{"compound": "LuCl3", "space_group": "P6_3/mmc", "method": "PBEsol, harmonic", "PBEsol frequency of the lowest zone-center optical mode (imaginary given as negative) [cm^-1]": -54, "highest Γ-point phonon frequency without LO-TO splitting (PBEsol) [cm^-1]": 287, "PBEsol frequency of the softest cell-doubling mode (negative values denote imaginary modes) [cm^-1]": -53, "GGA-PBEsol frequency of the leading phonon instability (negative, 0 if absent) [cm^-1]": -54, "upper edge of the PBEsol phonon spectrum [cm^-1]": 287}
{"compound": "KBBF (KBe2(BO3)F2)", "method": "PBEsol, harmonic", "PBEsol frequency of the lowest zone-center optical mode (imaginary given as negative) [cm^-1]": 77, "highest Γ-point phonon frequency without LO-TO splitting (PBEsol) [cm^-1]": 1301, "PBEsol frequency of the softest cell-doubling mode (negative values denote imaginary modes) [cm^-1]": 49, "GGA-PBEsol frequency of the leading phonon instability (negative, 0 if absent) [cm^-1]": 0, "upper edge of the PBEsol phonon spectrum [cm^-1]": 1406, "⟨ω_ph⟩ from PBEsol [cm^-1]": 514}
{"compound": "MgNiH4", "space_group": "Cmcm", "method": "PBEsol, harmonic", "PBEsol frequency of the lowest zone-center optical mode (imaginary given as negative) [cm^-1]": -29, "highest Γ-point phonon frequency without LO-TO splitting (PBEsol) [cm^-1]": 1744, "PBEsol frequency of the softest cell-doubling mode (negative values denote imaginary modes) [cm^-1]": -44, "GGA-PBEsol frequency of the leading phonon instability (negative, 0 if absent) [cm^-1]": -44, "upper edge of the PBEsol phonon spectrum [cm^-1]": 1781}
{"compound": "RaCd2As2", "space_group": "I4/mmm", "method": "PBEsol, harmonic", "PBEsol frequency of the lowest zone-center optical mode (imaginary given as negative) [cm^-1]": 50, "highest Γ-point phonon frequency without LO-TO splitting (PBEsol) [cm^-1]": 165, "PBEsol frequency of the softest cell-doubling mode (negative values denote imaginary modes) [cm^-1]": 30, "GGA-PBEsol frequency of the leading phonon instability (negative, 0 if absent) [cm^-1]": 0, "upper edge of the PBEsol phonon spectrum [cm^-1]": 184, "⟨ω_ph⟩ from PBEsol [cm^-1]": 98}
{"compound": "KCaPd2H6", "space_group": "Fm-3m", "system": "element: H", "method": "PBEsol, harmonic", "PBEsol frequency of the lowest zone-center optical mode (imaginary given as negative) [cm^-1]": 156, "highest Γ-point phonon frequency without LO-TO splitting (PBEsol) [cm^-1]": 1163, "PBEsol frequency of the softest cell-doubling mode (negative values denote imaginary modes) [cm^-1]": 102, "GGA-PBEsol frequency of the leading phonon instability (negative, 0 if absent) [cm^-1]": 0, "upper edge of the PBEsol phonon spectrum [cm^-1]": 1216, "⟨ω_ph⟩ from PBEsol [cm^-1]": 590}
{"compound": "LiLuO2", "space_group": "Pmmn", "method": "PBEsol, harmonic", "PBEsol frequency of the lowest zone-center optical mode (imaginary given as negative) [cm^-1]": 92, "highest Γ-point phonon frequency without LO-TO splitting (PBEsol) [cm^-1]": 554, "PBEsol frequency of the softest cell-doubling mode (negative values denote imaginary modes) [cm^-1]": 42, "GGA-PBEsol frequency of the leading phonon instability (negative, 0 if absent) [cm^-1]": 0, "upper edge of the PBEsol phonon spectrum [cm^-1]": 657, "⟨ω_ph⟩ from PBEsol [cm^-1]": 310}
{"compound": "Li2GeN2", "space_group": "P-3m1", "method": "PBEsol, harmonic", "PBEsol frequency of the lowest zone-center optical mode (imaginary given as negative) [cm^-1]": 255, "highest Γ-point phonon frequency without LO-TO splitting (PBEsol) [cm^-1]": 651, "PBEsol frequency of the softest cell-doubling mode (negative values denote imaginary modes) [cm^-1]": 100, "GGA-PBEsol frequency of the leading phonon instability (negative, 0 if absent) [cm^-1]": 0, "upper edge of the PBEsol phonon spectrum [cm^-1]": 750, "⟨ω_ph⟩ from PBEsol [cm^-1]": 433}
{"compound": "KCdP", "space_group": "P6_3/mmc", "system": "element: K", "method": "PBEsol, harmonic", "PBEsol frequency of the lowest zone-center optical mode (imaginary given as negative) [cm^-1]": 47, "highest Γ-point phonon frequency without LO-TO splitting (PBEsol) [cm^-1]": 279, "PBEsol frequency of the softest cell-doubling mode (negative values denote imaginary modes) [cm^-1]": 31, "GGA-PBEsol frequency of the leading phonon instability (negative, 0 if absent) [cm^-1]": 0, "upper edge of the PBEsol phonon spectrum [cm^-1]": 315, "⟨ω_ph⟩ from PBEsol [cm^-1]": 140}